| crystal | space group | method | log moment slope with log volume | hydrostatic bulk modulus [GPa] |
|---|---|---|---|---|
| Hf4TiRh3 | Pmmm | r2SCAN meta-GGA | 1.20 | 162 |
| Mn₄GeSe₈ | F4̄3m | r2SCAN meta-GGA | 0.44 | 46.3 |
| RhTiGe | Ima2 | r2SCAN meta-GGA | 2.62 | 185 |
| ZnMoF5 | P21/c | r²SCAN+U | 0.00 | 14.3 |
| Ir₂VTi₃ | P3̄m1 | r2SCAN meta-GGA | 3.02 | 208 |
| CeAsO₃ | P2₁/m | r²SCAN+U | 0.07 | 107 |
| cubic inverse Heusler Mn2RhSn | F-43m | r2SCAN meta-GGA | 0.54 | 128 |
| AuCo₃Zr₈ | C222 | r2SCAN meta-GGA | 12.8 | 96.0 |
| Rh₂PtCdO₆ | Cmmm | r2SCAN meta-GGA | 1.72 | 208 |
| Pt₄Ni₃Ti | I4/mmm | r2SCAN meta-GGA | 2.00 | 229 |
| SnCo₂Zr₂ | Cmmm | r2SCAN meta-GGA | 1.28 | 121 |
| CoMnW | Imma | r2SCAN meta-GGA | 1.65 | 244 |